First-principles data

According to r2SCAN, the (001) surface of TiGeSb (P4/nmm) has an adsorption energy of H by r2SCAN of -0.09 eV, an adsorption energy of OH by r2SCAN of 0.087 eV and an adsorption energy of H less that of OH by r2SCAN of -0.18 eV. At the r2SCAN level, ZrIn (No. 123) (remark: −0.44 eV on another face) shows an adsorption energy of H by r2SCAN of -0.78 eV. According to r2SCAN, Zr4Cu3(001) (No. 139) (slab: large) has an adsorption energy of H by r2SCAN of -0.90 eV. At the r2SCAN level, Nd4Mg3Os2(100) (No. 10) shows an adsorption energy of H by r2SCAN of -0.63 eV. According to r2SCAN, the (11-21) surface of TmPtIn (P-62m) has an adsorption energy of H by r2SCAN of -0.585 eV, an adsorption energy of CO by r2SCAN of -1.30 eV and an adsorption energy of H less that of CO by r2SCAN of 0.72 eV. At the r2SCAN level, the (110) surface of MnCoP2 (Pmc21) shows an adsorption energy of H by r2SCAN of -0.21 eV, an adsorption energy of CH3 by r2SCAN of 0.26 eV and an adsorption energy of H less that of CH3 by r2SCAN of -0.47 eV. At the r2SCAN level, the (110) surface of LaAu4 (I4/mmm) shows an adsorption energy of H by r2SCAN of 0.074 eV, an adsorption energy of CO by r2SCAN of -0.63 eV and an adsorption energy of H less that of CO by r2SCAN of 0.71 eV. At the r2SCAN level, CdI2-type SiS2(0001) (No. 164) shows an adsorption energy of H by r2SCAN of 1.39 eV. According to r2SCAN, Ca2Pd2Sb(11-1) (No. 15) has an adsorption energy of H by r2SCAN of -0.58 eV. According to r2SCAN, the (001) surface of ThRh4B4 (P42/nmc) has an adsorption energy of H by r2SCAN of -0.41 eV, an adsorption energy of S by r2SCAN of -1.731 eV and an adsorption energy of H less that of S by r2SCAN of 1.33 eV. At the r2SCAN level, ZrTaP(101) (No. 62) (slab: large) shows an adsorption energy of H by r2SCAN of -1.20 eV, an adsorption energy of OH by r2SCAN of -2.301 eV and an adsorption energy of H less that of OH by r2SCAN of 1.10 eV. According to r2SCAN, Ca2IrO4(10-10) (No. 189) has an adsorption energy of H by r2SCAN of -1.35 eV.